formula, symmetry, system, theory, remark, result
a single Ni adatom on Ni(111), -, -, RPBE, the same calculation in r2SCAN+rVV10 missed its lab check on metal adatoms, ΔE_ads from the free atom (negative = exothermic) -3.113 eV
parallel bilayer of boron phosphide on MoS2 sliding from AbA Bc to AbA Ca stacking, -, "anion positions in capital letters, lowest plane first, strained to remove the lattice mismatch", optB86b-vdW, not checked against measurements, lattice constant a 3.187 angstrom
HCl adsorbed on α-cristobalite SiO2(101) with 4.9 Si-CH3 per nm², -, "coverage 0.61 per nm², intact", CCSD(T)-corrected RPA+rSE//r2SCAN+rVV10, not checked against measurements, binding energy to the surface (negative if bound) -0.28 eV
c-BN, -, "H in an interstitial position (H_i), charge 0, spin 1/2, about C3v symmetry, nucleus: B with 4 N at 1.52 to 1.57 Å, 3.04 Å from the atom with the most spin, mean of 3 alike", r2SCAN on HSE06 geometries, -, e²qQ/h for ¹¹B 0.25 MHz; integrated spin magnetization in the atom's Voronoi volume 0.001 electrons
wurtzite GaN co-doped with Zn (33.3% of cation sites) and Nb (16.7% of cation sites), -, "no applied stress, one quasirandom Ga24Zn16Nb8N48 supercell, single-domain homogeneous reversal by way of the h-BN-type structure", HSE06 on r2SCAN+rVV10 geometries, not checked against measurements, "transition-state energy for polarization switching, relative to the initial polar state 215.5 meV per formula unit"
gas-phase ion-pair formation e⁻ + IrCp(CO)(NH3) → Ir(CO)(NH3)⁺ + Cp⁻ + e⁻, -, -, r2SCAN-D4//ωB97X-D3(BJ), not checked against measurements, reaction threshold energy from thermochemistry at 0 K 8.76 eV
gas-phase EI fragmentation pathway MoO2Cl(OH) + e⁻ → [MoO2Cl]⁺ + OH + 2e⁻, -, -, CCSD(T)//ωB97X-D3(BJ), not checked against measurements; some of this molecule's thresholds have a large triples correction, reaction threshold energy from thermochemistry at 0 K 13.88 eV
N at the coincidence interface of Cu(111) with N-terminated WC-type TaN(0001), -, "A = 0.66 nm² per solute, coincidence lattice of 4:3 surface meshes, azimuthal rotation 30°, TaN strained by -0.6% and -0.6%", r²SCAN, "not checked against measurements; an idealized interface, with no sites tried inside the TaN; the fracture surfaces are metastable", "E_seg,FS (interstitial site in bulk Cu, solute on the Cu fracture surface, negative if favourable) -0.68 eV"
wurtzite AlN with Sr on 8.33% of the cation sites and Ge on 8.33% of the cation sites, -, "stress-free, one quasi-random Al40Sr4Ge4N48 cell", LDA, the same calculation in r2SCAN+rVV10 missed its lab check, k_t² 6.1 %
CHCHC(CHC)CHC* + O* → CCHC(CHC)CHC* + OH* on Co(0001), -, -, rev-vdW-DF2, -, "stretched C-H bond length in the TS geometry (bond breaking) 1.42 angstrom; TS H···O distance (bond formation) 1.26 angstrom; ν‡ (magnitude of the imaginary frequency, fixed slab) 1551 cm^-1; net Bader charge of the adsorbate at the transition state -2.29 e; zero-point vibrational energy correction to the forward reaction barrier -0.14 eV"
van der Waals stack of 8 MoS2 monolayers in AbA BcB CaC AbA BcB CaC AbA BcB registry, -, "stacking sequence read from the bottom up, capital letters denote anions", rev-vdW-DF2 with spin-orbit coupling, not checked against measurements, calculated energy gap 0.67 eV
"NH2/NH-terminated amorphous Si3N4 (4.3 NH2/nm², 4.3 NH/nm²)", -, "reaction Mo(C6H6)2 → Mo(C6H6)* + C6H6, in-plane cell area 1.16 nm², pressure of the gas 10 Pa", transition-state theory on r2SCAN+rVV10, not checked against measurements; its edge-sharing tetrahedra may be unusually reactive; one patch of a glass that a learned potential made; the slab has a lower form, "E_a for desorption of the gaseous product (Arrhenius, 250 °C) 0.41 eV; log10 of the pre-exponential of the product desorption step in s⁻¹ at 250 °C 15.3; log10 of the desorption rate constant of the gaseous product in s⁻¹ at 250 °C 11.3"
"Al/Ta co-substituted Pca2₁ Hf0.5Zr0.5O2 (Al on 12.5% of cation sites, Ta on 12.5% of cation sites)", -, "σ = 0, Hf12Zr12Al4Ta4O64 SQS (one configuration), monodomain, direction 1 = longest axis, direction 3 = +P defined from the fluorite structure", PBEsol, not checked against measurements; functionals disagree widely, piezoelectric coefficient e33 -2.22 C/m2
ZrIr, Cmcm, -, r2SCAN+SOC + Boltzmann transport, the same calculation in r2SCAN missed its lab check, "electron mean free path λ along a at 295 K, from the ρλ product and the phonon-limited resistivity 11.6 nm; electron mean free path λ along b at 295 K, from the ρλ product and the phonon-limited resistivity 9.74 nm; electron mean free path in the c direction at 295 K, as the ρλ product over the electron-phonon resistivity 11.9 nm; current-weighted electron mean free path along the a axis at 295 K 12.2 nm; current-weighted electron mean free path along the b axis at 295 K 10.9 nm; current-weighted electron MFP along c at 295 K 13.0 nm"
"loss of one H atom from adsorbed CH3CHCH2 to the surface, forming CH3CHCH* and H*, on Al-terminated CuAl2(001) (θ phase)", -, -, harmonic transition-state theory on RPBE//rev-vdW-DF2, -, "log10(k_f/s⁻¹) at 200 °C -1.3; log10(k_f/s⁻¹) at 300 °C 1.2; log10(k_f/s⁻¹) at 400 °C 3.0; log10 of the reverse rate constant in s⁻¹ at 300 °C, per site at unit coverages 1.5; log10 of the probability of reaction per surface impingement from the gas at 300 °C -12.7"
amorphous In-Ga oxide (In:Ga = 1:1), -, "O atom (bonded to 1 In and 2 Ga at 1.84 to 2.19 Å), defect-free, quenched sample 3", r2SCAN with semicore states, such values missed their lab check; a learned potential made the glass, C_Q (e²qQ/h) of ¹⁷O 5.02 MHz
splitting of surface-bound HF into adsorbed fluorine and hydrogen atoms on Si-terminated tetragonal MoSi2(112), -, -, r2SCAN+rVV10//rev-vdW-DF2, the same calculation in rev-vdW-DF2 missed its lab check; the surface itself rearranges, energy barrier for the surface reaction from the adsorbed initial state 0.33 eV; TS energy vs. gas-phase reactant 0.03 eV
electron-impact dissociative attachment of BiH2 gas forming BiH and H⁻, -, -, B2GP-PLYP-D3(BJ)//ωB97X-D3(BJ), not checked against measurements, reaction threshold energy from thermochemistry at 0 K 1.55 eV
H/Si(100)-(2×1) with H-Si-Si-H dimers, -, "etch step (*Si)2(*SiH)SiCl + H2O(g) → (*Si)2SiCl(OH) + *SiH2 (H2O breaking the Si-Si dimer bond), 1.18 nm² surface cell", r2SCAN+rVV10, -, Si-O distance at the transition state (a bond that the reaction forms) 1.85 Å; Si-H distance at the transition state (a bond that the reaction forms) 2.09 Å; scissile O–H bond length in the transition structure 1.04 angstrom; scissile Si–Si bond length in the transition-state geometry 3.12 angstrom; lower limit on the imaginary-mode frequency ν_i at the saddle point 305 cm^-1
gaseous PtO, -, -, PBE0-D3(BJ), -, "Pt–O distance, centre to ligand 1.71 angstrom; central-atom Pt partial charge, IAO scheme 0.38 e; q(Pt) from Bader analysis, central atom 0.45 e"
antipolar o-Hf0.5Zr0.5O2 (Pbca) containing 6.25% Ga and 6.25% Sc on a cation basis plus compensating V_O on 3.12% of the O sublattice, -, "unstressed, disorder represented by a single Hf14Zr14Ga2Sc2O62 quasirandom cell", r2SCAN+rVV10, -, Bader charge of Ga (average) 2.01 e; Bader charge of Hf (average) 2.72 e; Bader charge of Zr (average) 2.68 e; Bader charge of Sc (average) 2.12 e; Bader charge of O (average) -1.35 e
clean Cu(111) surface, -, "reaction Mo(NtBu)2(NMe2)2 → C12H29MoN4* + H* (by C-H scission; Mo(NtBu)2(NMe2)2 = bis(tert-butylimido)bis(dimethylamido)molybdenum), in-plane cell area 1.48 nm², pressure of the gas 10 Pa", transition-state theory on r2SCAN+rVV10, this method missed its lab check on sticking probabilities; assumes that the H is carried off; with estimated vibrations, "log10 of the net rate per site in s⁻¹ at 150 °C, ignoring competing reactions 1.2; log10 of the net rate per site in s⁻¹ at 250 °C, ignoring competing reactions 3.2; log10 of the net rate per site in s⁻¹ at 350 °C, ignoring competing reactions 2.1; log10 of the net rate per site in s⁻¹ at 450 °C, ignoring competing reactions 1.1"
Si32P4O74 supercell representing PSG with Si/P = 8, -, "reaction Si-O + H2O → Si-OH + H-O of one molecule with one Si-O bond, scission of a representative 1.6 Å bond, with 4 O around the attacked silicon and 2 Si subtending 161° at the leaving oxygen", rev-vdW-DF2 on r2SCAN+rVV10 geometries, not checked against measurements; the glass is a bond-switching model, relative energy ΔE of the reactant complex (free gas + empty glass = 0) -0.31 eV
clean Ru(0001) surface, -, "Cl atom (bonded to Si, and to Ru of the surface) of intact adsorbed SiCl2, surface concentration Γ = 0.99 nm⁻²", r2SCAN ΔSCF on r2SCAN+rVV10 geometries, "not checked against measurements; at best metastable, as a reacted form is lower", "Cl 2p3/2 binding energy shift relative to Cl bonded to Si in gas-phase SiCl2 (work function of the adsorbate-free surface added) -2.35 eV; Cl 2p3/2 CLS in the initial-state approximation, relative to Cl bonded to Si in gas-phase SiCl2, after addition of the adsorbate-free slab's work function 0.53 eV; Cl 2p3/2 BE shift due to final-state effects, referenced to Cl bound to Si in SiCl2 vapor (WF of the adsorbate-free surface added to the BE) -2.88 eV"